crystal & system & method & result \\
\hline
tetragonal (P42/nmc) HfO$_2$ co-doped with 3.12 at.% Ca and 3.12 at.% W (cation basis) & zero pressure, one Hf$_{30}$CaWO$_{64}$ SQS & r²SCAN+rVV10 & Q$_{Bader}$(Ca), mean 1.59 e; Q$_{Bader}$(Hf), mean 2.74 e; Q$_{Bader}$(W), mean 3.10 e; Q$_{Bader}$(O), mean -1.36 e \\
wz-GaN:Ca,Hf with 8.33% Ca and 8.33% Hf as percentages of all cation sites & (0001) epitaxial film, -2% biaxial strain, alloy modeled by one Ga$_{40}$Ca$_4$Hf$_4$N$_{48}$ SQS & r²SCAN+rVV10 & Q$_{Bader}$(Ca), mean 1.45 e \\